Calculated properties

When SnGeSi2O8 in C2, no. 5 (+1% uniaxial strain along [100]) is calculated with SevenNet-l3i5 (machine-learned potential), the V/N is 16.4 Å^3/atom.